Rb2AsBr5 (I4mm) by r2SCAN → heat of formation -1.38 eV per atom
MoPt₅ (Cmmm) by r2SCAN → heat of formation -0.21 eV per atom
Rb2AuCuTe2 (C2/m) by PBEsol+D3(BJ) → heat of formation -0.48 eV per atom
NbVMo₂ (Fm-3m) by PET-OMAD-S (machine-learned potential) → heat of formation -0.08 eV per atom
SnPbHf₂O₆ (R3m) by r2SCAN → heat of formation -2.73 eV per atom
Ra4SrO5 (I4/m) by HSE06 (remark: doubtful: it includes the strain energy of another functional's geometry) → heat of formation -2.36 eV per atom
LiIrSSe (R3m) by PBEsol → heat of formation -0.52 eV per atom
CdSiPAs (I2₁2₁2₁) by PBEsol → heat of formation -0.15 eV per atom